Simulation summary

compound	symmetry	case	measured	functional	remark	calculated band gap E_g [eV]
tetragonal Mg₄RhAg	P4/mmm	at a pressure of 3 GPa	-	HISS+SOC	-	0.00
hexagonal ordered Ge₀.₅Si₀.₅C	P6̄m2	-1% uniaxial strain parallel to [112̄0]	-	r²SCAN+D3(BJ)	-	1.82
tetragonal LaNiRuSn₂	I4̄m2	-	-	HSE12s	-	0.00
monoclinic AuInTe₄	C2/m	+3% (001) biaxial strain, out-of-plane dimension fixed	-	DFT (PBEsol)	-	0.00
rhombohedral ZnSb₂S	R3m	-	-	HSE06+D3(BJ)	-	0.78
triclinic Hg₂MnZnS₂Se₂	P1	(001)-plane biaxial strain: +1.5%	-	r2SCAN meta-GGA	-	0.75
orthorhombic TaTi₃Mo₄	Pmmm	-	-	HSE12s	-	0.00
tetragonal FeMo₅Ge₂	P4̄m2	-	-	PBEsol+DMFT	-	0.00
rhombohedral ScSiSe₃	R3̄	-	-	HSE06+D3(BJ)	-	1.95
tetragonal Ti₂Ru	P4/mmm	-	-	r²SCAN+rVV10	-	0.00
triclinic SrAs₂Se₂S₂	P1	-	-	HSE06 hybrid DFT	-	1.90
monoclinic BaHfAs₂O₈	C2/m	-	-	r2SCAN meta-GGA	-	4.78
tetragonal Na₂ZnOTe	P4/mmm	-	-	HSE06 hybrid DFT	-	0.00
tetragonal HfZrGe₂O₈	I4̄m2	(100)-plane biaxial strain: +1.6%	-	DD-r²SCANH	-	7.17
Pd2Cd5Au	Cmmm	-	-	HSE06 hybrid DFT	-	0.00
MgZn3STe3	Pmm2	-	-	HSE06 hybrid DFT	-	2.18
SrGa4S7	C2/c	-	-	CAM-B3LYP	-	5.78
cubic LaAg₅	F4̄3m	-	-	HSE06 hybrid DFT	-	0.00
Rb2AgCuTe2	P-6m2	on the lattice of K2AgCuTe2	-	GW (G₀W₀@HSE06)	-	1.85
trigonal RbRhTe₂	P3̄m1	cell parameters taken from KRhTe₂	-	GW (G₀W₀@r²SCAN)	-	1.41
Cu3AsS4	P-43m	+1% uniaxial strain along [110]	unstrained Cu3AsS4 (phase not stated): band gap 1.24 eV (298 K)	HSE06 hybrid DFT	doubtful	0.37
SrMn2Cl6	P-31m	-	-	LDA+U	-	3.72
Al3PAs2	I-4m2	at 3 GPa	-	DFT-LDA	-	1.32
tetragonal LaIr₂GeSi	I4mm	-	-	AM05	-	0.00
NbWSSe3	P3m1	at 8 GPa	-	DFT-LDA	-	0.00
monoclinic AgGaSe₂O₈	C2/m	(001)-plane biaxial strain: -1%	-	WC	-	1.37
orthorhombic TiTa₂Ru	Immm	-	-	HSE12s	-	0.00
orthorhombic HfTaNb	Imma	cell parameters taken from HfTaW	-	DFT (PBEsol)	-	0.00
tetragonal TiV₅Sb₂	P4̄m2	-	-	optB86b-vdW	-	0.00
MgMoN2	P63/mmc	-	-	HSE06 hybrid DFT	-	1.27
rock-salt InAs	-	(001)-plane biaxial strain: -1%	unstrained InAs (F-43m): band gap 0.35 eV (bulk)	HSE06 hybrid DFT	-	0.00
hexagonal ZrAgAl	P6̄m2	uniaxial [0001] strain of +1.5%, laterally clamped	-	HSE06 hybrid DFT	-	0.00